Calculated properties

Calculations on N incorporated in place of trivalent Ge (bonded to three Ge) near the interface of the GeO2/Ge(001) stack (distance from interface 2 into the Ge: 1.5 Å) with hybrid DFT (HSE06) (remark: one site in one model; shallow levels aren't counted) yield a stable charge across the gap of Ge of 0.00 e.